RhSi deposition by thermal ALD on (011)-oriented, silicon-terminated RhSi (isostructural with MnP, b < a < c) exposed to Rh(CH2CHCH2)(CO)2 and then SiH2I2 in each cycle, doses: 10 Pa for 2 s then 100 Pa for 10 s, with 5 s purges | a mean-field microkinetic model on optB88-vdW//rev-vdW-DF2 (worse than guessing on published processes) (remark: this model missed its lab check; growth from the precursor alone may be false; the model has no sink for the precursor's carbon, so any that stays limits growth; unlimited, CVD-like growth from an endless supply of gas, with solid C favoured; the amount may depend on the film's assumed reach) | net Rh GPC at 400 °C 18 atoms/nm² | net Si GPC at 400 °C 24 atoms/nm²